DFT results

| formula | case | method | remark | result |
|---|---|---|---|---|
| InAlP2 (P-4m2) with Cd on 12.5% of the In sites (1.4×10²¹ cm⁻³) | ordered alloy, periodic array of neutral dopants, at the undoped r2SCAN lattice, no spin-orbit coupling | LAK on r²SCAN geometries | not checked against measurements | dopant scattering strength for holes 0.21 eV from the band edge at scattering vector 0.78 Å⁻¹, as rms matrix element times cell volume 83 eV Å³ |
| GaAs (F-43m) with Ca on 6.25% of the Ga sites (1.4×10²¹ cm⁻³) | periodic array of neutral dopants, at the undoped r2SCAN lattice, no spin-orbit coupling | LAK on r²SCAN geometries | not checked against measurements | dopant scattering strength for holes 0.29 eV from the band edge at scattering vector 0.78 Å⁻¹, as rms matrix element times cell volume 82 eV Å³ |
| heavily doped Ge (Fd-3m) with Zn substituting for 0.781% of the host atoms (3.4×10²⁰ cm⁻³) | neutral dopants in a periodic supercell, undoped r2SCAN lattice parameters, without SOC, CBM taken at L | r²SCAN | not checked against measurements | dopant scattering strength for holes 0.28 eV from the band edge at scattering vector 0.48 Å⁻¹, as rms matrix element times cell volume 110 eV Å³ |
| ZnSe (F-43m) with 6.25% of the Se atoms replaced by P (1.4×10²¹ cm⁻³) | without spin-orbit coupling, periodic arrangement of neutral dopant atoms, undoped bulk r2SCAN cell dimensions | HSE06 on r²SCAN geometries | not checked against measurements | dopant scattering strength for holes 0.21 eV from the band edge at scattering vector 0.78 Å⁻¹, as rms matrix element times cell volume 100 eV Å³ |